DFT results

compound & space group & system & functional & remark & substitution energy [eV] \\
\hline
Nb$_6$CP$_2$ & No. 12 & Ta on the Nb site (Ta$_\text{Nb}$) (14-fold site), 1 of 18 replaced & PBEsol & - & 0.1 \\
monoclinic YNbO$_4$ & - & In on the Nb site (In$_\text{Nb}$), 1 of 4 replaced & optPBE-vdW & - & 8.7 \\
ordered Sn$_{0.5}$Ge$_{2.5}$C & No. 8 & Si on the C site (Si$_\text{C}$) (next to 2 Ge and 2 Sn), 1 of 8 replaced & HSE06 & doubtful: it includes the strain energy of another functional's geometry & -0.7 \\
C15 ScIr$_2$ & - & Mg on the Sc site (Mg$_\text{Sc}$), 1 of 8 replaced & PBEsol & - & 1.6 \\
hexagonal CdS & - & W on the Cd site (W$_\text{Cd}$), 1 of 18 replaced & optPBE-vdW & doubtful: it includes the strain energy of another functional's geometry & 3.8 \\
B2 RuAl & Pm-3m & V substituting for Ru, 1 in 16 & r2SCAN & - & 0.5 \\
NiBiF$_5$ & No. 15 & O on the F site (O$_\text{F}$) (site 1 of 3), 1 of 20 replaced & HSE06 & not the ground state & 3.2 \\
Zr$_3$Au$_2$In & No. 123 & W on the Zr site (W$_\text{Zr}$) (next to 4 Au, 4 In and 4 Zr), 1 of 12 replaced & r2SCAN & doubtful & 2.3 \\